DFT results

## zero-bias junction of FE Hf$_{0.5}$Zr$_{0.5}$O$_2$(001) (Pca2_1) with Ti-terminated TiN(111) on both sides, 8 cation planes thick, ordered alloy, rock-salt TiN strained to fit the film, abrupt single-domain model, polarization counted from cubic fluorite, with Ta in place of all the outermost cations and 1/2 O added for each outermost cation at its top interface, polarized toward the top interface
TASK on r2SCAN+rVV10 geometries results
remark: the same calculation in HSE06 missed its lab check
electron barrier (interface that the polarization points away from): 1.19 eV
electron barrier (interface that the polarization points toward): 1.48 eV
hole barrier (interface that the polarization points away from): 4.16 eV
hole barrier (interface that the polarization points toward): 3.86 eV

## short-circuited Pt(111)/Hf$_{0.5}$Zr$_{0.5}$O$_2$(111)/Pt(111) capacitor with the film in the ferroelectric Pca2_1 phase, 6 cation planes thick, ordered alloy, fcc Pt strained to fit the film, abrupt single-domain model, polarization counted from cubic fluorite, with 1 O added for each outermost cation at its top interface, polarized away from the top interface
RPBE on r2SCAN+rVV10 geometries results
remark: the same calculation in HSE06 missed its lab check; an electrode reconstructed
electron barrier (interface that the polarization points away from): 2.75 eV
electron barrier (interface that the polarization points toward): 2.17 eV
hole barrier (interface that the polarization points away from): 1.36 eV
hole barrier (interface that the polarization points toward): 1.95 eV